Calculated properties

| crystal | space group | theory | remark | energy of mixing from PtGe and PtAl in the Pnma structure [meV/atom] |
|---|---|---|---|---|
| Pt<sub>2</sub>AlGe | Pmc2<sub>1</sub> | LDA | doubtful: it includes the strain energy of another functional's geometry | -24.81 |
| Pt4Al3Ge | Pm | PET-OMAD-S (machine-learned potential) | doubtful: the cell and its end members may not have kept one structure | 0.152 |